First-principles data

We ran TASK on Sr2Ni2Cu2SiGe (space group P3m1) (1 + 1 superlattice) and found that its electronic density of states near the Fermi level (within about 0.4 eV) is 0.390 states/eV per atom. We ran PBEsol+DMFT on MnCoNi2 (space group P4/mmm) and found that its largest long-lived d-shell local moment in the paramagnetic state is 2.968 μB and its largest instantaneous d-shell moment m_inst is 3.287 μB.